Cd5Hg2S7 (space group R3m) by DFT (PBEsol) -> mean electron mass 0.05 electron masses
Ir2O7Sb2 (space group Fd-3m) by r2SCAN meta-GGA -> energy of formation -1.08 eV per atom
SrGeF6 (space group R-3) by DFT (PBEsol) -> volume 16.0 Å³ per atom
anatase TiO2 (space group I41/amd), +1.12% shear strain between [001] and [100] by BLYP -> mean electron mass 0.61 electron masses [observed: unstrained TiO2 (anatase, I41/amd): electron mass = 1 m_e (smallest effective mass, slightly oxygen-deficient)]
ordered Sc4Sn0.5Si1.5N (space group Amm2) by DFT (PBEsol) -> theoretical band gap 0.00 eV
ClF3PdTl2 (space group Amm2) by HSE06 hybrid DFT -> theoretical smallest direct gap 3.195 eV
K2In2S3Te (space group C2) by HSE06 hybrid DFT -> theoretical band gap 2.80 eV
CoNiFeCu (space group Pmm2) by DFT (PBEsol) -> longest distance from Cu to its first shell of neighbours 2.511 Å